Calculated properties

| Compound | Case | Method | Remark | Energy relative to the polar form [meV per 5-atom cell] |
|---|---|---|---|---|
| an α-In2Se3-type monolayer of AlInS3 (S-Al-S-In-S from the bottom) | the polar form is the one with its fourfold metal below, in a form that is polar, but stacked as AbBaC, on its own relaxed lattice | LDA | not checked against measurements | -6.27 |
| an α-In2Se3-type monolayer of AlInSSe2 (Se-Al-S-In-Se from the bottom) | the polar form is the one with its fourfold metal below, in a form with sixfold metals and the middle anion off-centre, on its own relaxed lattice | LDA | not checked against measurements | 113.37 |
| an α-In2Se3-type monolayer of In2SeTe2 (Se-In-Te-In-Te from the bottom) | the polar form is the one with its fourfold metal below, in a form with sixfold metals and the middle anion centred (AbCaB), on the polar form's lattice | r2SCAN | not checked against measurements; rough, as the gap is nearly or fully closed | 159.11 |
| an α-In2Se3-type monolayer of Al2SSe2 (Se-Al-S-Al-Se from the bottom) | in a form with sixfold metals and the middle anion centred (AbCaB), on the polar form's lattice | LDA | not checked against measurements | 272.79 |
| Al₂S₂Se monolayer, α-In₂Se₃ structure, sulfur-aluminum-selenium-aluminum-sulfur from the bottom | centred-middle-anion AbCaB structure with octahedral metals, clamped to the polar lattice | r2SCAN | not checked against measurements | 149.02 |
| an α-In2Se3-type monolayer of Ga2S2Se (S-Ga-S-Ga-Se from the bottom) | the polar form is the one with its fourfold metal below, in a form with sixfold metals and the middle anion centred (AbCaB), on the polar form's lattice | HSE06 on r2SCAN+rVV10 geometries | not checked against measurements | 588.69 |